Calculated properties

Compound & Space group & Theory & Result & lab value \\
\hline
WCl$_4$ & C2/m, monoclinic & BEEF-vdW & theoretical energy gap 0.29 eV & - \\
dolomite CaMg(CO$_3$)$_2$ & - & DFT-LDA & E$_{form}$ -2.48 eV/atom & formation enthalpy = -2326.3 kJ/mol (298.15 K) \\